First-principles data

Q: What does DFT (r2SCAN) give for cobalt on the scandium site (Co_Sc) in scandium sesquisulfide (R-3c, #167) (substitution level 1/16)?
A: The calculated widest gap near the Fermi level is 1.119 eV and the calculated gap between filled and empty levels is 1.119 eV.
In experiments on undoped Sc2S3 (Fddd), the band gap is 2.8 eV.

Task: estimate the DFT (r2SCAN) result for Sc4BiTe3 (Cmmm).
Answer: bulk modulus 66 GPa

Q: What does hybrid DFT (HSE06) give for the MnFe2Ni2(110) surface (P4/mmm, #123) (3.5 Å thick)?
A: The net magnetic moment is 2.51 μB per atom.

Task: estimate the DFT (r2SCAN) result for the MnFe2Ni3(101) surface (P4/nmm, #129) (9.9 Å thick).
Answer: surface energy 2.41 J/m²